polar orthorhombic zirconium(IV) oxide, Ca dopant on a Zr site, 25% Ca doping | TASK | cell spin magnetic moment: 2 μ_B | maximum spin magnetic moment on a single atom: 0.584 μ_B